DFT results

r2SCAN meta-GGA gives CuSb3(PO4)6 (R3) an elastic tensor component C11 of 139 GPa, an elastic tensor component C12 of 23.8 GPa, an elastic tensor component C13 of 54.3 GPa, an elastic tensor component C33 of 121 GPa, an elastic tensor component C44 of 57.8 GPa and an elastic tensor component C14 of -8.2 GPa.